* Fm-3m HfO2(110), distorted by relaxation, on Fm-3m Ag(110): r2SCAN+rVV10 (remark: it rests on a soft mode; this method missed its lab check) out-of-plane static dielectric constant of the film 35.5
* MoTe2(0001) [P63/mmc]/KErS2(0001) [R-3m] heterojunction: r2SCAN+rVV10 with HSE06 band edges (remark: 4f levels left out) valence band offset ΔE_v (positive if lower in KErS2) -0.62 eV, conduction band offset ΔE_c (positive if lower in KErS2) -2.61 eV
* film of Bi on ZnSe(001): r2SCAN meta-GGA interfacial energy 0.63 J m⁻²
* amorphous Ta2Zr2O9 on 4H-SiC: r2SCAN with hybrid band edges (remark: a learned potential made the glass) valence-band offset ΔE_v (hole barrier) 2.094 eV
* Ag(111) [Fm-3m] contact on Sr2Sn(100) [Pnma]: r2SCAN+rVV10 with HSE06 band edges (remark: this method failed a lab check: a barrier's change between two metals on one substrate) n-type Schottky barrier height 0.21 eV, p-type Schottky barrier height 0.32 eV
* Ca-terminated CaSnO3(010) with an Ag(001) overlayer: r2SCAN+rVV10 with HSE06 band edges n-type Schottky barrier height 0.98 eV
* Pt3Si(10-1) [C2/m] contact on GaAs(110) [F-43m]: r2SCAN+rVV10 with HSE06 band edges (remark: this method failed a lab check: a barrier's change between two metals on one substrate) n-type Schottky barrier height 0.62 eV, p-type Schottky barrier height 0.68 eV
* Ga on GaN(000-1): r2SCAN with HSE06 band edges (remark: this method failed its lab check) n-type Schottky barrier height 1.04 eV, p-type Schottky barrier height 2.11 eV
* film of NiAl on InP(001): r2SCAN meta-GGA interfacial energy 1.09 J m⁻²
* NiSi2 on Si(111), with segregated Ge: r2SCAN with HSE06 band edges (remark: this method failed its lab check) n-type Schottky barrier height 0.59 eV, p-type Schottky barrier height 0.53 eV
* film of NbNi3 on 4H-SiC(0001): r2SCAN with HSE06 band edges (remark: this method failed its lab check) n-type Schottky barrier height 1.52 eV, p-type Schottky barrier height 1.62 eV
* Sr4As2O(001) [I4/mmm]/SrIn2P2(0001) [P63/mmc] heterojunction: r2SCAN+rVV10 with HSE06 band edges valence band offset ΔE_v (positive if lower in SrIn2P2) -1.45 eV, conduction band offset ΔE_c (positive if lower in SrIn2P2) -0.70 eV
* P2/c MgWO4(010) on P63/mmc BaNiO3(11-20): r2SCAN+rVV10 ideal work of separation 1.15 J m⁻², d_min (film–substrate) 2.10 Å, interfacial dipole shift 0.75 eV
* LaAlO3(10−14) with an Au(111) overlayer: r2SCAN+rVV10 (remark: this method failed a lab check: a work of adhesion's change between two substrates) ideal work of separation 0.79 J m⁻², W_adh (upper limit 2 × metal surface energy) 0.79 J m⁻², contact angle 111 °
* ZnO(10−10) with a Pd(111) overlayer: r2SCAN+rVV10 interfacial distance 2.10 Å
* In(101) on B-ended TaB2(0001) (aluminium diboride structure): r2SCAN+rVV10 ideal work of separation 1.70 J m⁻², W_adh (upper limit 2 × metal surface energy) 1.03 J m⁻², contact angle 0 °, interfacial distance 2.42 Å
* crystalline IrPt on amorphous ZrO2 with 2 O/nm² between them: r2SCAN meta-GGA (remark: a learned potential made the glass; this method failed its lab check) effective work function 5.274 eV
* KCl(001) with a Pt(001) overlayer: r2SCAN+rVV10 with HSE06 band edges n-type Schottky barrier height 3.53 eV
* GeO2/Ge(001) heterojunction with Sb replacing an interfacial Ge atom, sheet concentration of 1.55×10¹⁴ atoms/cm²: HSE06 hybrid DFT (remark: energies inside the oxide are probably several eV too high; an idealized interface; this method failed its lab check) energy difference ΔE for Ge-site substitution in bulk-like Ge, measured from the main interface site -0.01 eV, energy for Ge-site substitution in the second atomic layer of Ge with respect to the main interfacial site 0.00 eV, energy for Ge-site substitution in the GeO2 interior with respect to the main interfacial site 1.49 eV
* amorphous Al2O3 on Ge: r2SCAN with hybrid band edges, after melting in r2SCAN (remark: this method failed its lab check) conduction-band offset ΔE_c (Al2O3 relative to Ge) 2.633 eV, valence-band offset ΔE_v (hole barrier) 3.999 eV [measured: the interface of Ge with Al2O3: conduction band offset = 2.1 eV (Al2O3's edge is the higher, ALD film, internal photoemission)]
* film of LiZn(100) [Fd-3m] on InSb(100) [F-43m]: r2SCAN+rVV10 (remark: this method failed a lab check: work of separation) ideal work of separation 1.57 J m⁻²
* P63/mmc Tb(0001) on R3m InSe(0001): r2SCAN+rVV10 with HSE06 band edges (remark: this method failed a lab check: a barrier's change between two metals on one substrate; 4f levels left out) n-type Schottky barrier height 0.66 eV, p-type Schottky barrier height 0.47 eV
* film of Nb4N5 on InP(001): r2SCAN meta-GGA interfacial energy 1.52 J m⁻²
* film of SiO2(10-10) [P3221] on Pd(111) [Fm-3m]: r2SCAN+rVV10 (remark: this method missed its lab check) out-of-plane static dielectric constant of the film 4.60
* Y5Si3 on Si(001), with segregated O: r2SCAN with HSE06 band edges (remark: this method failed its lab check) n-type Schottky barrier height 0.16 eV, p-type Schottky barrier height 0.96 eV
* film of Ag(100) [Fm-3m] on PtGeSe(010) [Pca21]: r2SCAN+rVV10 d_min (film–substrate) 2.66 Å, interfacial dipole shift -1.04 eV
* film of Nb5Si3 on Si(001), with segregated Mg: r2SCAN meta-GGA interfacial energy 1.43 J m⁻²
* junction between SrZrxTi1−xO3 (x = 0.25) and CaTiO3, (001) orientation, at the in-plane lattice constant of NdGaO3: a dielectric-dependent hybrid with spin–orbit coupling valence band offset ΔE_v (positive if lower in CaTiO3) -0.130 eV, calculated E_g(SrZr0.25Ti0.75O3) 3.825 eV, calculated E_g(CaTiO3) 3.881 eV
* film of AlAs(110) [F-43m] on ZnSnAs2(110) [I-42d], lattice match 4: r2SCAN+rVV10 work of separation W_sep 0.99 J m⁻², closest approach of atoms across the junction 2.40 Å, potential step due to the interface dipole 0.00 eV
* junction between NaNbO3 and PbHfO3, (001) orientation, at the in-plane lattice constant of KNbO3: a dielectric-dependent hybrid with spin–orbit coupling (remark: this method failed a lab check: barrier for electrons) conduction band offset ΔE_c (positive if lower in NaNbO3) 0.510 eV
* film of RbBr(110) [Fm-3m] on BaTiO3(110) [P4mm]: r2SCAN+rVV10 ideal work of separation 0.63 J m⁻², d_min (film–substrate) 2.70 Å, interfacial dipole shift -0.21 eV
* PtIn2 on 4H-SiC(000-1): r2SCAN meta-GGA interfacial energy 1.71 J m⁻²